Simulation summary

With r²SCAN ΔSCF on r²SCAN+rVV10 geometries, we obtain for a C atom (bonded to H, 2 C and Y; one of 12 alike) of intact adsorbed Y(MeCp)3 on α-cristobalite SiO2(101) with 4.9 single silanols per nm² (coverage 0.61 per nm²) (remark: its lab check passed, but had no case like this) a C 1s binding energy (referenced to the vacuum level of the adsorbate-free surface, calibrated to one measured line) of 288.95 eV.